Calculated properties

## C20H34N4O18U2 (P-1)
r2SCAN+rVV10 results
N 2p orbital occupancy per atom: 3.3
centre of gravity of the occupied N 2p states with respect to the top of the valence band: -5.57 eV
H 1s orbital occupancy per atom: 0.6
centre of gravity of the occupied H 1s states with respect to the top of the valence band: -5.66 eV
U 6d orbital occupancy per atom: 1.7
centre of gravity of the occupied U 6d states with respect to the top of the valence band: -4.60 eV

## Co3O7Zn (R-3)
r2SCAN+U results
effective hole mass parallel to the ab plane: 6.1 m0
hole effective mass along c: 8.7 m0

## Br2Cs8O3 (C2/m)
HSE06 results
calculated band gap: 2.2 eV

## ScNbW4 (F-43m)
r2SCAN results
L*: 82
a* (CIELAB colour): -2
b* value: 0.00
C* (CIELAB color): 2